SiO₂/Si₀.₇₅Ge₀.₂₅(110) interface with the Si₀.₇₅Ge₀.₂₅ strained to Si, Si dangling bond (backed by three Si, a centre of the Pb family) with P in place of the Si near the interface, 0.8 Å from interface 2 on the Si₀.₇₅Ge₀.₂₅ side | r²SCAN (remark: one site in one model; shallow levels aren't counted) | thermodynamically stable charge state for all Fermi levels in the Si₀.₇₅Ge₀.₂₅ gap 0.00 e